Calculated properties

Formula	Space group	Case	Functional	Theoretical lowest direct bandgap [eV]	experiment
AlBPSb	P3m1	-	PBEsol+SOC	1.008	-
rocksalt BaSe	Fm-3m	-	PBE0	3.805	smallest direct gap = 3.66 eV (NaCl type, single crystal, 2 K, direct gap at X point)
antifluorite Rb2S	-	-	GW (G0W0@PBE)	4.086	-
SrGaSiH	P3m1	-1% biaxial strain in the (0001) plane	r2SCAN+D3(BJ)	1.587	-